When PdCu2Ga8 (C2/m, no. 12) is calculated with r2SCAN meta-GGA, the bandwidth of hyperbolic dispersion is 0.00 eV and the average imaginary part of the interband relative permittivity (800–2500 nm) is 83.

When PuB4 (P4/mbm, no. 127) is calculated with r2SCAN meta-GGA, the ħω_p is 0.84 eV, the Fermi velocity vF (rms) is 1.06 ×10⁵ m/s, the product of resistivity and mean free path is 81.9 ×10⁻¹⁶ Ω m², the lowest free-carrier plasma energy is 0.57 eV, the highest plasma frequency ωp in any direction is 0.95 eV and the ρ0λ along the best axis is 65.7 ×10⁻¹⁶ Ω m².

When CoPt2O6 (P-31m, no. 162) is calculated with r2SCAN+U, the cell volume per atom is 10.7 Å3/atom.

We ran HSE06 hybrid DFT on CrMnP2 (P21/m, no. 11) and found that its theoretical band gap Eg is 0.00 eV.